Simulation summary

Compound  Space group  System  Functional  Remark  Result
Cd2ZnS2Se  Imm2  -2.4% uniaxial strain along [010]  DFT-PBEsol  -  distance from zinc to the furthest atom in its first coordination sphere 2.454 Å; average lateral strain 0.808 %
Nd$_2$Zn$_3$Tl$_3$  Pmmm  ε$_{biax}$ = -1.6% in the (010) plane  DFT-PBE  -  distance from zinc to the furthest atom in its first coordination sphere 3.372 Å; out-of-plane strain normal to (010) 1.540 %
MgZn$_5$O$_6$  Cm  ε$_{biax}$ = -3.6% in the (001) plane  DFT-PBE  -  distance from zinc to the furthest atom in its first coordination sphere 1.988 Å; out-of-plane strain normal to (001) 3.243 %
MgZnO2  Cm  -2% uniaxial strain along [100]  DFT-PBE  -  distance from zinc to the furthest atom in its first coordination sphere 2.015 Å; average lateral strain 0.627 %
CdZn3O4  Cm  +1.5% biaxial strain in the (001) plane  DFT-PBE  -  distance from zinc to the furthest atom in its first coordination sphere 2.072 Å; out-of-plane strain normal to (001) -1.693 %
Mg$_5$ZnO$_6$  C2/m  ε$_{biax}$ = +1% in the (001) plane  DFT-PBE  -  distance from zinc to the furthest atom in its first coordination sphere 2.178 Å; out-of-plane strain normal to (001) -0.455 %
MgZnSe$_2$  Cm  ε$_{biax}$ = +1.6% in the (100) plane  DFT-r2SCAN  -  distance from zinc to the furthest atom in its first coordination sphere 2.497 Å; out-of-plane strain normal to (100) -1.466 %
zinc metasilicate (ZnSiO$_3$)  Imm2  -  DFT-PBE  -  distance from zinc to the furthest atom in its first coordination sphere 2.048 Å
MgCdZn$_2$O$_4$  Pm  ε$_{biax}$ = +1% in the (100) plane  DFT-PBE  -  distance from zinc to the furthest atom in its first coordination sphere 2.029 Å; out-of-plane strain normal to (100) -1.566 %
BeZn$_2$  Amm2  ε$_{biax}$ = -0.5% in the (100) plane  DFT-PBE  -  distance from zinc to the furthest atom in its first coordination sphere 2.861 Å; out-of-plane strain normal to (100) 0.314 %
zinc metavanadate (ZnV$_2$O$_6$)  C2  +2.25% (001) biaxial strain, out-of-plane dimension fixed  DFT-PBEsol  doubtful  distance from zinc to the furthest atom in its first coordination sphere 1.959 Å
MgZnS$_2$  Cm  ε$_{biax}$ = -1.2% in the (001) plane  DFT-r2SCAN  -  distance from zinc to the furthest atom in its first coordination sphere 2.345 Å; out-of-plane strain normal to (001) 0.927 %
Cd$_3$Hg$_3$Zn$_2$Se$_8$  Cmm2  ε$_{biax}$ = +1.6% in the (001) plane  DFT-PBEsol  -  distance from zinc to the furthest atom in its first coordination sphere 2.469 Å; out-of-plane strain normal to (001) -2.314 %
MgZnSiO$_4$  Imma  ε$_{biax}$ = +1.6% in the (001) plane  DFT-PBEsol  -  distance from zinc to the furthest atom in its first coordination sphere 2.132 Å; out-of-plane strain normal to (001) -1.766 %
Na$_6$ZnSn$_2$  C2/m  ε$_{biax}$ = +1.2% in the (010) plane  DFT-PBEsol  -  distance from zinc to the furthest atom in its first coordination sphere 2.570 Å; out-of-plane strain normal to (010) -0.437 %
NiZnGa4  C2/m  -2.25% biaxial strain in the (001) plane  DFT-PBEsol  -  distance from zinc to the furthest atom in its first coordination sphere 2.681 Å; out-of-plane strain normal to (001) 2.317 %
Ba$_2$ZnBi$_2$  Ibam  ε$_{biax}$ = -3% in the (010) plane  DFT-PBE  -  distance from zinc to the furthest atom in its first coordination sphere 2.861 Å; out-of-plane strain normal to (010) 1.550 %
NaY2Zn8In  Pmm2  +1.6% uniaxial strain along [001]  DFT-PBE  -  distance from zinc to the furthest atom in its first coordination sphere 3.279 Å; average lateral strain -0.482 %
Mg$_6$CdZnO$_8$  C2/m  uniaxially strained by +2.25% along [100]  DFT-PBE  -  distance from zinc to the furthest atom in its first coordination sphere 2.330 Å; average lateral strain -0.445 %
CdMg2ZnO4  Amm2  +1.2% biaxial strain in the (001) plane  DFT-PBEsol  -  distance from zinc to the furthest atom in its first coordination sphere 2.042 Å; out-of-plane strain normal to (001) -1.215 %
Zn4Sn2SiGeN8  P1  -  DFT-PBE  -  distance from zinc to the furthest atom in its first coordination sphere 2.127 Å
MgCdZn$_2$Te$_4$  Pm  ε$_{biax}$ = -1.5% in the (001) plane  DFT-PBE  -  distance from zinc to the furthest atom in its first coordination sphere 2.680 Å; out-of-plane strain normal to (001) 1.227 %
Cs2 La1 Te6 Y1 Zn2  C2/m, #12  -1% [001] uniaxial strain  DFT-PBE  -  distance from zinc to the furthest atom in its first coordination sphere 2.804 Å; average lateral strain 0.195 %
Be2MgZn2O5  Cm  +1.5% biaxial strain in the (001) plane  DFT-PBEsol  -  distance from zinc to the furthest atom in its first coordination sphere 1.981 Å; out-of-plane strain normal to (001) -2.123 %